DFT results

TiLu2LaO6 (P3m1) was studied in LDA+U, where its density of states within about 0.2 eV of the Fermi energy equals 0.231 states/eV per atom, its spin polarization ratio near the Fermi energy equals 80.74 % and its maximum local spin moment equals 0.742 Bohr magnetons.